* unsupported 6-cation-layer ZrO2 (110) slab cleaved from the tetragonal P42/nmc phase, indices for (a, b, c) = (3.6, 3.6, 5.2) Å, 2 HCl(ads) per 26 Å² on each side: r2SCAN+rVV10 (remark: not checked against measurements; it may have no barrier to the lower form; only metastable) ⟨q_Bader⟩ of cations in cation layer 1 (surface layer = 1, average of both faces) 2.64 e, ⟨q_Bader⟩ of cations in cation layer 2 (surface layer = 1, average of both faces) 2.69 e, ⟨q_Bader⟩ of cations in cation layer 3 (surface layer = 1, average of both faces) 2.68 e
* unsupported (110) nanosheet comprising 10 cationic layers of orthorhombic Pca21-HfO2, polar axis: c, adsorbates: none: r2SCAN+rVV10 (remark: not checked against measurements) ⟨q_Bader⟩ of cations in cation layer 1 (surface layer = 1, average of both faces) 2.57 e, ⟨q_Bader⟩ of cations in cation layer 2 (surface layer = 1, average of both faces) 2.65 e, ⟨q_Bader⟩ of cations in cation layer 3 (surface layer = 1, average of both faces) 2.66 e, ⟨q_Bader⟩ of cations in cation layer 4 (surface layer = 1, average of both faces) 2.66 e, ⟨q_Bader⟩ of cations in cation layer 5 (surface layer = 1, average of both faces) 2.66 e
* freestanding Hf0.5Zr0.5O2 membrane with (001) faces and 6 cation layers, derived from the monoclinic P21/c polymorph, Hf/Zr in alternate layers, double-sided adsorption, 1 H2O per side, cell area 27 Å²: r2SCAN+rVV10 (remark: not checked against measurements; sensitive to the arrangement of H) mean Bader charge of the cations in cation layer 1 from the higher-vacuum-level face 2.64 e, mean Bader charge of the cations in cation layer 2 from the higher-vacuum-level face 2.66 e, mean Bader charge of the cations in cation layer 3 from the higher-vacuum-level face 2.66 e, mean Bader charge of the cations in cation layer 4 from the higher-vacuum-level face 2.66 e, mean Bader charge of the cations in cation layer 5 from the higher-vacuum-level face 2.66 e, mean Bader charge of the cations in cation layer 6 from the higher-vacuum-level face 2.64 e